First-principles data

Task: estimate the HSE result for CsPbPS4 in Pnma.
Answer: computed least direct gap 3.41 eV and computed band gap with spin-orbit coupling 3.04 eV

Task: estimate the HSE result for Ra2ZrS4 in Pnma.
Answer: computed least direct gap 3.46 eV and computed band gap with spin-orbit coupling 3.46 eV

Task: estimate the HSE result for Mg2Ge3O8 in No. 212.
Answer: computed least direct gap 5.45 eV, computed band gap with spin-orbit coupling 5.40 eV, density 4.68 g/cm³ and energy above competing phases 37 meV/atom

Task: estimate the r²SCAN result for GaNb(PO4)2(SO4) in No. 9.
Answer: computed least direct gap 3.29 eV

Q: What does HSE give for BeSiP2 in I-42d?
A: The computed least direct gap is 1.85 eV and the density is 2.48 g/cm³.

Task: estimate the r²SCAN result for KMgAsO4 in No. 4.
Answer: computed least direct gap 4.49 eV

Q: What does HSE give for Na4IrO4 in No. 87?
A: The computed least direct gap is 2.42 eV.

Task: estimate the HSE result for Ta2VS6 in Cm.
Answer: computed least direct gap 1.09 eV